{"formula": "H-terminated Ge(100)-(2×1), one H per surface dimer atom", "case": "reaction Ge-H* + B2H6 → Ge-B2H5* + H2, 1.28 nm² cell, gas at 10 Pa", "xc": "transition-state theory on rev-vdW-DF2//r2SCAN+rVV10", "remark": "this method missed its lab check on sticking probabilities; a higher saddle may lie on the way; other bonds change too; the saddle may be that of another motion", "base-10 logarithm of the per-site net rate in s⁻¹ at 150 °C, assuming no competing reactions": -11.4, "base-10 logarithm of the per-site net rate in s⁻¹ at 250 °C, assuming no competing reactions": -8.9, "base-10 logarithm of the per-site net rate in s⁻¹ at 350 °C, assuming no competing reactions": -7.2, "base-10 logarithm of the per-site net rate in s⁻¹ at 450 °C, assuming no competing reactions": -5.9}
{"formula": "α-cristobalite SiO2(101) surface with 4.9 Si-H groups per nm²", "case": "reaction Ru(PhEt)(Et-chd) → Ru(PhEt)* + Et-chd (with further changes of bonds; Ru(PhEt)(Et-chd) = (1-ethyl-1,4-cyclohexadiene)(ethylbenzene)ruthenium), 1.63 nm² cell, gas at 10 Pa", "xc": "transition-state theory on r2SCAN+rVV10", "remark": "this method missed its lab check on sticking probabilities; a lower path may exist; an upper limit; from a constrained structure, not a true saddle; other bonds change too; with estimated vibrations", "base-10 logarithm of the per-site net rate in s⁻¹ at 150 °C, assuming no competing reactions": -11.7, "base-10 logarithm of the per-site net rate in s⁻¹ at 250 °C, assuming no competing reactions": -9.6, "base-10 logarithm of the per-site net rate in s⁻¹ at 350 °C, assuming no competing reactions": -8.1, "base-10 logarithm of the per-site net rate in s⁻¹ at 450 °C, assuming no competing reactions": -7.0}
{"formula": "bare cubic-phase TaN(100) with a distortion", "case": "H2 adsorbed on a full inhibitor layer of acetic acid (bound by AcOH → C2H3O2* + ½ H2; 5.2 per nm²), 1.54 nm² cell", "xc": "rev-vdW-DF2//r2SCAN+rVV10", "remark": "r2SCAN+rVV10 missed its lab check on layers' densities and losses; the ideal slab's distortion is peculiar to this cell", "ΔE_ads for the molecularly adsorbed state (negative = stable) [eV]": -0.05}
{"formula": "a-Al2O3 with an OH site density of 7.2 sites/nm²", "case": "reaction MoCl5 → MoCl4* + Cl* at a full inhibitor layer of phenylphosphonic acid (bound by PhPO3H2 + OH* → PC6H6O3* + H2O; 3.6 per nm²), 1.11 nm² cell, gas at 10 Pa", "xc": "transition-state theory on optB88-vdW//r2SCAN+rVV10", "remark": "not checked against measurements; a higher saddle may lie on the way; an unconfirmed saddle; one patch of a glass that a learned potential made; the slab has a lower form; with estimated vibrations", "log k (base 10, k in s⁻¹) for the surface reaction from the adsorbed state at 400 °C": -11.8}